DFT results

Compound	Case	Method	Remark	Percentage contribution of molybdenum to the conduction band minimum (CBM) [%]	Energy of the minority-spin conduction band edge relative to the majority-spin edge [eV]
α-phase Ga2O3 (space group R-3c) with 6.25% of the Ga atoms replaced by Mo (2.6×10²¹ cm⁻³)	neutral dopants on a regular lattice, r2SCAN cell of the dopant-free crystal, SOC off	TASK on r²SCAN geometries	not checked against measurements	1.0	0.080